Calculated properties

Ru(0001) slab with an ordered (2×2) overlayer of O adatoms in threefold hcp positions (¼ monolayer), surface Ru atom (bonded to 9 Ru, and to F of the adsorbate; 1.2 Å below the adsorbate-free surface's top heavy atom) beside reacted CF2 (split into CF (on Ru) and F (on Ru)), adsorption density 0.99 nm⁻² by r2SCAN+rVV10 (remark: other products may be lower) → shortest Ru-Ru bond distance 2.55 Å, longest Ru-Ru bond distance 2.74 Å, distance from surface Ru to the bonded F atom of the adsorbate 2.08 Å